DFT results

| formula | space group | functional | result |
|---|---|---|---|
| Th2Zr3Ge4 | P21/c | r²SCAN | formation energy -0.94 eV per atom |
| Ca3Zn2Ga3 | Cmcm | r²SCAN | shear modulus 33 GPa; Young's modulus of elasticity 81 GPa |